Computed values

monoclinic RuPSe [P2₁/c, no. 14], under 12 GPa | r²SCAN | lowest ω_opt(Γ) (< 0 if imaginary): 142.2 1/cm
ZrSi2-type HfSi₂, +1.5% biaxial strain in (010), no Poisson relaxation | PET-OMat-S (machine-learned potential) | lowest ω_opt(Γ) (< 0 if imaginary): 97.55 1/cm
rhombohedral Sc₂SSe₂ [R-3m, no. 166] | LDA | lowest ω_opt(Γ) (< 0 if imaginary): 72.94 1/cm
tetragonal KP₃ [I4/mcm, no. 140] | r²SCAN | lowest ω_opt(Γ) (< 0 if imaginary): 26.53 1/cm | mean high-frequency relative permittivity: 5.133 | zero-frequency electronic refractive index (directional average): 2.266
Nb2TiSiC4 [P3m1], +3% shear strain between [1-100] and [0001] | GGA-PBEsol | lowest ω_opt(Γ) (< 0 if imaginary): 82.88 1/cm
orthorhombic PbTi₂O₅ [Pmmn, no. 59], under 1.5 GPa | GGA-PBEsol | lowest ω_opt(Γ) (< 0 if imaginary): 44.51 1/cm | mean high-frequency relative permittivity: 5.573 | zero-frequency electronic refractive index (directional average): 2.361
TiCo2Pt [P4/mmm], -0.75% biaxial strain in the (001) plane | SevenNet-l3i5 (machine-learned potential) | lowest ω_opt(Γ) (< 0 if imaginary): -28.65 1/cm
rhombohedral BaCdSe₂O₆ [R-3, no. 148], with the lattice vectors of BaSrSe₂O₆ | GGA-PBEsol | lowest ω_opt(Γ) (< 0 if imaginary): 41.02 1/cm
monoclinic PbSnSSe [P2/m, no. 10] | LDA | lowest ω_opt(Γ) (< 0 if imaginary): -51.78 1/cm
hexagonal LaGaAl [P6₃/mmc, no. 194] | PET-OMat-S (machine-learned potential) | lowest ω_opt(Γ) (< 0 if imaginary): 47.87 1/cm
L12 FePd₃, under 2.5 GPa | r²SCAN | lowest ω_opt(Γ) (< 0 if imaginary): 135.1 1/cm
Sc4Au3In [R-3m] | r²SCAN | lowest ω_opt(Γ) (< 0 if imaginary): 20.53 1/cm
orthorhombic Cd₄MgSe₂Te₃ [Imm2, no. 44] | HSE | lowest ω_opt(Γ) (< 0 if imaginary): 31.08 1/cm
full-Heusler ScCo₂Sn, (001)-plane biaxial strain: +1.5% | r²SCAN | lowest ω_opt(Γ) (< 0 if imaginary): 172.9 1/cm
CuTa2Sb3 [P-4m2] | PET-OMat-S (machine-learned potential) | lowest ω_opt(Γ) (< 0 if imaginary): 86.49 1/cm
cubic Co₃NiMn₄ [Im-3m, no. 229] | MEAM (force field) | lowest ω_opt(Γ) (< 0 if imaginary): -77.37 1/cm
Ta2V3Cu [R-3m] | HSE | lowest ω_opt(Γ) (< 0 if imaginary): 127.1 1/cm
Cu2SiO3 [Cmc21], +1.6% biaxial strain in the (100) plane | rVV10 | lowest ω_opt(Γ) (< 0 if imaginary): 58.76 1/cm
tetragonal InGaAl₂P₄ [P-42m, no. 111] | r²SCAN | lowest ω_opt(Γ) (< 0 if imaginary): 85.77 1/cm | mean high-frequency relative permittivity: 8.368 | direction-averaged lattice contribution to the thermal conductivity at 300 K: 34.73 W/mK | lattice thermal conductivity κ⊥ (normal to c) at 300 K: 37.41 W/mK | lattice thermal conductivity κL along c at 300 K: 29.37 W/mK | orientation-averaged phonon thermal conductivity at 300 K for isotopically pure material: 35.13 W/mK
monoclinic RuAsTe [P2₁/c, no. 14], strained +3.6% in shear between [100] and [010] | HSE | lowest ω_opt(Γ) (< 0 if imaginary): 103.4 1/cm
CaRhSn3 [I4mm] | GGA-PBEsol | lowest ω_opt(Γ) (< 0 if imaginary): 52.44 1/cm | ab-plane electron-phonon resistivity at 300 K: 42.33 micro-ohm cm | c-axis ρe-ph at 300 K: 26.51 micro-ohm cm | total EPC strength λ: 0.496 | electronic mean free path ℓ at 300 K: 6.468 nm
rhombohedral ordered ZnS₀.₂Se₀.₈ [R3m, no. 160] | GGA-PBEsol | lowest ω_opt(Γ) (< 0 if imaginary): 37.89 1/cm
tetragonal CaIr₂Al₃ [P4/mmm, no. 123] | rev-vdW-DF2 | lowest ω_opt(Γ) (< 0 if imaginary): 77.95 1/cm
cubic Sc₃ZnS [Pm-3m, no. 221] | LDA | lowest ω_opt(Γ) (< 0 if imaginary): 48.78 1/cm